Computed values

At the PBE level, the (010) surface of Cd3SSeTe in Cm (6.6 Å slab) shows an average nearest-neighbour interatomic distance of 2.597 Å, a z_max − z_min of the slab's atomic positions of 5.036 Å and a separation of the closest pair of atoms of 2.495 Å.

At the LDA level, a sheet of W2NbReS8 shows an average nearest-neighbour interatomic distance of 2.377 Å, a z_max − z_min of the atomic positions of 3.157 Å, a unit-cell parameter a of 6.263 Å, a unit cell dimension b of 10.85 Å, a mean bond length at the Re site for 6-fold coordination of 2.367 Å and a mean bond length at the Nb site for 6-fold coordination of 2.419 Å.

According to r2SCAN+D3(BJ), a sheet of SnPt2S2Se4 in C2 (1 layer) has an average nearest-neighbour interatomic distance of 2.465 Å, a z_max − z_min of the atomic positions of 2.890 Å, a unit-cell parameter a of 6.345 Å and a unit cell dimension b of 11.01 Å.

At the PBE level, the (010) surface of Li2CuO2 in Immm (3.7 Å film) shows an average nearest-neighbour interatomic distance of 1.881 Å, a z_max − z_min of the slab's atomic positions of 1.834 Å and a separation of the closest pair of atoms of 1.857 Å.